r²SCAN+rVV10 on rev-vdW-DF2 geometries run on (100) face of bare copper, ordered monolayer of the phosphonic acid C11H26NO3P (R-PO(OH)2 → RPO3H* + ½ H2, R = 11-aminoundecyl) (remark: not checked against measurements; a small difference, which magnifies errors) finished: differential reaction energy per molecule from 3.94 to 4.51 molecules/nm² (negative = favorable) = -4.2 eV
rev-vdW-DF2 run on 4H-SiC(0001):OH, with a 1:1 ratio of OH to top-layer Si atoms, ordered monolayer of the silanetriol C6H8O3Si (O-H* + R-Si(OH)3 → O-Si(OH)2R* + H2O, R = phenyl) (remark: not checked against measurements; on the hexagonally stacked one of this polytype's two terraces; the silanes aren't cross-linked; a small difference, which magnifies errors) finished: differential reaction energy per molecule from 3.49 to 4.07 molecules/nm² (negative = favorable) = 1.2 eV, differential reaction energy per molecule from 4.07 to 4.88 molecules/nm² (negative = favorable) = 3.4 eV
BEEF-vdW on rev-vdW-DF2 geometries run on (111) face of bare rhodium, ordered monolayer of the thiol C7H8S (R-SH → RS* + ½ H2, R = benzyl) (remark: not checked against measurements; a small difference, which magnifies errors) finished: differential reaction energy per molecule from 3.22 to 4.02 molecules/nm² (negative = favorable) = -1.9 eV, differential reaction energy per molecule from 4.02 to 4.60 molecules/nm² (negative = favorable) = 0.0 eV
optB88-vdW on rev-vdW-DF2 geometries run on bare Pt(111), ordered monolayer of the amine C8H19N (R-NH2 → RNH2*, R = octyl) (remark: not checked against measurements; a small difference, which magnifies errors) finished: differential reaction energy per molecule from 3.75 to 4.28 molecules/nm² (negative = favorable) = -1.2 eV, differential reaction energy per molecule from 4.28 to 5.00 molecules/nm² (negative = favorable) = -1.2 eV
optB88-vdW on rev-vdW-DF2 geometries run on bare Ag(111), ordered monolayer of the carboxylic acid C8H8O2 (R-COOH → RCOO* + ½ H2, R = benzyl) (remark: not checked against measurements; a small difference, which magnifies errors) finished: differential reaction energy per molecule from 3.47 to 3.97 molecules/nm² (negative = favorable) = -0.7 eV, differential reaction energy per molecule from 3.97 to 4.63 molecules/nm² (negative = favorable) = -0.9 eV
rev-vdW-DF2 run on bare RuAl(110), ordered monolayer of the alcohol C10H5F17O (R-OH → RO* + ½ H2, R = 1H,1H,2H,2H-perfluorodecyl) (remark: not checked against measurements; r2SCAN+rVV10's magnetism here may be an artefact; a small difference, which magnifies errors) finished: differential reaction energy per molecule from 2.28 to 2.66 molecules/nm² (negative = favorable) = -1.7 eV, differential reaction energy per molecule from 2.66 to 3.19 molecules/nm² (negative = favorable) = -1.9 eV
rev-vdW-DF2 run on hydroxylated rutile SnO2(110), with 4.7 terminal OH and 4.7 bridging OH per nm², ordered monolayer of the silanetriol C12H28O3Si (O-H* + R-Si(OH)3 → O-Si(OH)2R* + H2O, R = dodecyl) (remark: not checked against measurements; sensitive to the slab's thickness; the silanes aren't cross-linked; a small difference, which magnifies errors; at one density or more, includes a rearrangement of the surface) finished: differential reaction energy per molecule from 3.11 to 4.66 molecules/nm² (negative = favorable) = -0.6 eV
optB88-vdW on rev-vdW-DF2 geometries run on (110) face of bare tantalum, ordered monolayer of the carboxylic acid C19H38O2 (R-COOH → RCOO* + ½ H2, R = octadecyl) (remark: not checked against measurements; a small difference, which magnifies errors; at one density or more, a carboxylate has bent over, and binds through its carbon too) finished: differential reaction energy per molecule from 3.72 to 4.35 molecules/nm² (negative = favorable) = -3.7 eV, differential reaction energy per molecule from 4.35 to 5.21 molecules/nm² (negative = favorable) = -4.7 eV
optB88-vdW on rev-vdW-DF2 geometries run on bare rutile TiO2(110), ordered monolayer of the amine C10H6F17N (R-NH2 → RNH2*, R = 1H,1H,2H,2H-perfluorodecyl) (remark: not checked against measurements; sensitive to the slab's thickness; a small difference, which magnifies errors) finished: differential reaction energy per molecule from 2.09 to 2.61 molecules/nm² (negative = favorable) = -2.8 eV, differential reaction energy per molecule from 2.61 to 3.49 molecules/nm² (negative = favorable) = -1.7 eV
BEEF-vdW on rev-vdW-DF2 geometries run on bare Ni(111), ordered monolayer of the carboxylic acid C9H18O2 (R-COOH → RCOO* + ½ H2, R = octyl) (remark: not checked against measurements; a small difference, which magnifies errors) finished: differential reaction energy per molecule from 3.85 to 4.81 molecules/nm² (negative = favorable) = -1.1 eV, differential reaction energy per molecule from 4.81 to 5.50 molecules/nm² (negative = favorable) = 0.8 eV
BEEF-vdW on rev-vdW-DF2 geometries run on wurtzite ZnO, clean (10-10) surface, ordered monolayer of the phosphonic acid C6H6F9O3P (R-PO(OH)2 → RPO3H* + H*, R = 1H,1H,2H,2H-perfluorohexyl, H* on a surface anion) (remark: not checked against measurements; a small difference, which magnifies errors) finished: differential reaction energy per molecule from 1.99 to 2.39 molecules/nm² (negative = favorable) = -4.1 eV, differential reaction energy per molecule from 2.39 to 2.98 molecules/nm² (negative = favorable) = -3.8 eV
rev-vdW-DF2 run on bare tetragonal SrTiO3(001), SrO-ended, ordered monolayer of the sulfonic acid C18H38O3S (R-SO3H → RSO3* + H*, R = octadecyl, H* on a surface anion) (remark: not checked against measurements; a small difference, which magnifies errors) finished: differential reaction energy per molecule from 2.20 to 3.30 molecules/nm² (negative = favorable) = -4.1 eV, differential reaction energy per molecule from 3.30 to 4.95 molecules/nm² (negative = favorable) = -3.3 eV
r²SCAN+rVV10 on rev-vdW-DF2 geometries run on clean monoclinic ZrO2(-111), ordered monolayer of the carboxylic acid C13H23F3O2 (R-COOH → RCOO* + H*, R = 12,12,12-trifluorododecyl, H* on a surface anion) (remark: not checked against measurements; a small difference, which magnifies errors) finished: differential reaction energy per molecule from 2.25 to 4.51 molecules/nm² (negative = favorable) = -2.4 eV
r²SCAN+rVV10 on rev-vdW-DF2 geometries run on bare MgO(100), ordered monolayer of the phosphonic acid C10H6F17O3P (R-PO(OH)2 → RPO3H* + H*, R = 1H,1H,2H,2H-perfluorodecyl, H* on a surface anion) (remark: not checked against measurements; a small difference, which magnifies errors; at one density or more, protons moved, so the layer isn't quite the equation's product; at one density or more, the molecules pull a cation off the surface, and may etch it) finished: differential reaction energy per molecule from 3.25 to 3.79 molecules/nm² (negative = favorable) = -5.4 eV
BEEF-vdW on rev-vdW-DF2 geometries run on (0001) face of bare titanium, ordered monolayer of the carboxylic acid C7H6O2 (R-COOH → RCOO* + ½ H2, R = phenyl) (remark: not checked against measurements; r2SCAN+rVV10's magnetism here may be an artefact; a small difference, which magnifies errors; at one density or more, a carboxylate has bent over, and binds through its carbon too; at one density or more, without spin, though the layer may be magnetic) finished: differential reaction energy per molecule from 3.37 to 3.85 molecules/nm² (negative = favorable) = -3.6 eV, differential reaction energy per molecule from 3.85 to 4.49 molecules/nm² (negative = favorable) = -4.7 eV
r²SCAN+rVV10 on rev-vdW-DF2 geometries run on clean (100) facet of TiN, ordered monolayer of the thiol C11H25NS (R-SH → RS* + ½ H2, R = 11-aminoundecyl) (remark: not checked against measurements; a small difference, which magnifies errors) finished: differential reaction energy per molecule from 3.20 to 3.74 molecules/nm² (negative = favorable) = -2.2 eV, differential reaction energy per molecule from 3.74 to 4.48 molecules/nm² (negative = favorable) = -2.3 eV